a single N-for-O substitution in an amorphous InGaZnO4 model obtained by cooling at 3 K ps⁻¹ (at an O site originally bonded to Ga at 1.82 Å, Zn at 1.91 Å, In at 2.07 Å) was studied in r2SCAN meta-GGA (remark: a learned potential made the glass; not checked against measurements, and a related check on crystals missed; a single hole may be bound too weakly; one site in one model; in a larger cell the conduction band may take its electrons), where its E_CBM - E(0/-1) equals 0.00 eV and its E(0/-1) - E_VBM equals 1.44 eV.